crystal; symmetry; case; theory; calculated VBM–CBM gap [eV]
SrBiO3; R3; -; hybrid DFT (HSE06); 2.91
calcite-type ZnCO3; -; start: HSE06; G0W0@HSE06 with spin-orbit coupling; 7.46